Computed values

Compound	Space group	Method	Mean atoms-in-molecules (AIM) charge on N [e]	Mean atoms-in-molecules (AIM) charge on H [e]	Mean atoms-in-molecules (AIM) charge on Rh [e]	Mean atoms-in-molecules (AIM) charge on C [e]	Mean atoms-in-molecules (AIM) charge on O [e]	Mean atoms-in-molecules (AIM) charge on Cl [e]
C6H11ClNO2Rh	P-1	r2SCAN+rVV10	-1.08	0.06	0.67	0.45	-1.19	-0.62